[transition-state theory on optB88-vdW//r2SCAN+rVV10 (no better than guessing on published processes)] pristine Ru(0001) against a methylated amorphous SiO2 model of SiOCH bearing 2.8 Si-CH3 and 1.4 OH groups per nm², initial uptake of tricarbonyl(2,3-dimethylbutadiene)ruthenium after the inhibitor aniline (100 Pa; a layer with a one-molecule gap in each cell wherever it stays), P_prec = 10 Pa (remark: r2SCAN+rVV10 missed its lab check on sticking probabilities; first steps on ideal surfaces, not a film's selectivity; one patch of a glass that a learned potential made; the slab may have a lower form; this approach missed its lab check on selectivity; uptake on Ru(0001) may be too high; uptake on SiOCH is rough): log10 of the Ru(0001)/SiOCH uptake rate ratio at 150 °C = 10.5